Simulation summary

Crystal	Symmetry	Functional	Magnetization M [Bohr magnetons per atom]
La2Pt2Pb	P4/mbm	r2SCAN+rVV10	0.00
F3OOs	I4/m	r2SCAN+rVV10	0.00